Calculated properties

WSi2N4/HfSSe heterobilayer by r2SCAN+rVV10 with HSE06 band edges → CBO (WSi2N4 − HfSSe) 1.85 eV
GaGeTe/ZrNCl heterobilayer by r2SCAN+rVV10 with HSE06 band edges → CBO (GaGeTe − ZrNCl) 0.829 eV